DFT results

crystal & space group & case & method & remark & result \\
\hline
TiMg$_{6}$O$_{8}$ & Fm$\bar{3}$m & - & r2SCAN & - & bulk modulus 148 GPa \\
Pr$_3$CuN$_3$ & P4/mmm, tetragonal & - & r2SCAN+rVV10 & 4f levels left out & theoretical band gap 0.0 eV \\
Cd$_{8}$Ag$_{3}$Ba$_{3}$ & Immm & (123) slab & r2SCAN & - & surface energy 0.6 J/m² \\
m-TaS$_{3}$ & - & - & r2SCAN+rVV10 & - & plasma frequency along b 3.55 eV; plasma frequency along c 0.29 eV; highest plasma frequency of any direction 3.55 eV \\